First-principles data

compound & symmetry & case & method & result \\
\hline
GaNi2Zr & - & thin (110)-oriented layer, ca. 8 Å thick, outermost gallium exchanged for indium & DFT (LDA) & workfunction 4.1 eV \\
TaSe2H & R3m, no. 160 & two-dimensional (2D) nanosheet, number of layers: 3 & HSE06+D3 & cleavage energy 0.3 J/m2 \\
InSc2N3 & I4/mmm, no. 139 & - & DFT-PBEsol & conduction-band effective mass 0.28 m_e \\
Zr3YC2S2 & P3m1, no. 156 & phosphorus substituting for carbon (next to 6 Zr), substitution level 1/8 & DFT-r2SCAN & near-Fermi-level density of states (DOS, window half-width ≈ 0.4 eV) 0.297 states/eV per atom \\